DFT results

Calculations on tetragonal Sr2TiWN4 [P4mm] with r2SCAN yield an E_form of -1.12 eV per atom.

With r2SCAN, we obtain for Y3Ni4Be2B6 [Pmmm] an E_form of -0.52 eV per atom.

With r²SCAN+rVV10, we obtain for ZnSb2O4 [P21/c] an E_form of -1.47 eV per atom.

With r²SCAN+U+rVV10, we obtain for trigonal MnV3Cl8 [P-3m1] an E_form of -1.62 eV per atom.